Calculated properties

- rock-salt magnesium oxide, Pd_Mg defect, charge -1, spin 1/2, about D4h symmetry, nucleus: Mg with 6 O at 2.09 to 2.13 Å, 2.95 Å from the atom with the most spin, mean of 4 alike: r2SCAN on HSE06 geometries (remark: the isotropic part lacks core polarization) ²⁵Mg isotropic hyperfine coupling constant 0.54 MHz, ²⁵Mg axial hyperfine parameter b (A∥ = a + 2b) -0.14 MHz
- alpha-quartz silica [#154], Hf_Si-Mg_Si associate, charge -1, spin 1/2, about C1 symmetry, nucleus: Mg with 4 O at 1.83 to 2.03 Å, part of the defect, 2.03 Å from the atom with the most spin: HSE06 (remark: HSE06, which gave the structure, may spread the hole too far; the isotropic part lacks core polarization) ²⁵Mg isotropic hyperfine coupling constant 3.54 MHz, ²⁵Mg axial hyperfine parameter b (A∥ = a + 2b) -0.27 MHz
- monoclinic HfO2 [P21/c], Mg on Hf's site next to S on O's site, charge -1, spin 1/2, on the O site with 3 Hf at a mean 2.08 Å, about C1 symmetry, nucleus: Mg with 4 O at 1.95 to 2.21 Å and 1 S at 2.36 Å, part of the defect, 2.36 Å from the atom with the most spin: PBEsol on HSE06 geometries (remark: this charge is never the stable one; the isotropic part lacks core polarization) ²⁵Mg isotropic hyperfine coupling constant -1.12 MHz, ²⁵Mg axial hyperfine parameter b (A∥ = a + 2b) -0.40 MHz
- wurtzite aluminum nitride [#186], Ca_Al-Mg_Al associate, charge +1, spin 3/2, about Cs symmetry, nucleus: Mg with 4 N at 1.98 to 2.11 Å, part of the defect, 2.11 Å from the atom with the most spin: DD-PBE0 on HSE06 geometries (remark: a state with opposed spins is lower; the ground state is unsure; the isotropic part lacks core polarization) ²⁵Mg isotropic hyperfine coupling constant 1.61 MHz, ²⁵Mg axial hyperfine parameter b (A∥ = a + 2b) -0.29 MHz
- alpha-Al2O3 [R-3c], Ga on Al's site next to Mg on Al's site, charge +1, spin 1, about C1 symmetry, nucleus: Mg with 6 O at 1.94 to 2.34 Å, part of the defect, 2.34 Å from the atom with the most spin: PBEsol on HSE06 geometries (remark: the isotropic part lacks core polarization) ²⁵Mg isotropic hyperfine coupling constant 0.73 MHz, ²⁵Mg axial hyperfine parameter b (A∥ = a + 2b) -0.25 MHz